DFT results

formula & space group & case & method & average Poisson strain [%] \\
\hline
ilmenite CoMnO3 & - & -1.5% uniaxial deformation along [0001] & DFT-PBEsol & 0.484 \\
trigonal C3 Si2 Ta1 & P3m1, No. 156 & +3% uniaxial deformation along [0001] & DFT-PBEsol & -0.502 \\
MnFe3Ni4 & I4/mmm & +1.5% uniaxial strain along [001] & DFT-PBE & -0.878 \\
monoclinic Cu2 In1 O4 Sc1 & C2/m, No. 12 & +3% uniaxial deformation along [001] & DFT-PBEsol & -0.713 \\
trigonal Mo1 S3 Se1 V1 & P3m1, No. 156 & +1.5% uniaxial deformation along [1-100] & PBE+D3(BJ) & -0.289 \\
tetragonal InTe & - & -0.75% uniaxial deformation along [110] & DFT-PBE & 0.135 \\
trigonal Mg1 O2 Zn1 & P3m1, No. 156 & -0.5% uniaxial deformation along [1-100] & DFT-PBE & 0.173 \\
TaCo3 & R-3m & +1.5% uniaxial strain along [0001] & DFT-PBE & -0.345 \\